Simulation summary

1. Ba3FeTaNbO9 in No. 156: r2SCAN meta-GGA electronic density of states near the Fermi level (within about 0.4 eV) 0.117 states/eV per atom, spin polarisation near the Fermi level -99.27 %, highest zone-center phonon frequency of the computed cell 774.2 1/cm, highest spin moment of any atom 3.668 μB, enthalpy of mixing ΔH_mix from the P-3m1 end members Ba3FeTa2O9 and Ba3FeNb2O9 -2.642 meV atom⁻¹
2. PdCu4Sb in F-43m: DFT (PBEsol) electronic density of states near the Fermi level (within about 0.4 eV) 0.415 states/eV per atom
3. Hf8Al4CN3 in No. 164: r2SCAN meta-GGA electronic density of states near the Fermi level (within about 0.4 eV) 0.319 states/eV per atom
4. ZrTe3 in P21/m, Hf substituting for Zr, 1 in 8: r2SCAN+D3(BJ)+SOC (remark: doubtful) electronic density of states near the Fermi level (within about 0.4 eV) 0.276 states/eV per atom